DFT results

| Formula | Case | Functional | Remark | X-ray absorption cross-section σ at O K-edge peak 1 of 3 [Mb] | σ_abs at O K-edge peak 2 of 3 [Mb] | O K-edge XANES peak cross-section (peak 3 of 3) [Mb] |
|---|---|---|---|---|---|---|
| amorphous indium-gallium oxide (3:1 In:Ga) | O atom (neighbours In at 2.08 Å (which has 5 O), In at 2.11 Å (6 O), In at 2.12 Å (6 O)), quenched, defect-free, sample ID 5, 1 eV broadening applied, energy calibrant: measured ZnO peak | LAK with a full core hole on r²SCAN geometries | not checked against measurements; a learned potential made the glass | 1.13 | 0.60 | 0.78 |